Simulation summary

CaTiGa (P4/nmm) / vdW-DF3-opt2 / ΔEf -0.29 eV/atom
Fr6Se2IBr (P-6m2) / r2SCAN+D4 (remark: doubtful: it includes the strain energy of another functional's geometry) / ΔEf -1.37 eV/atom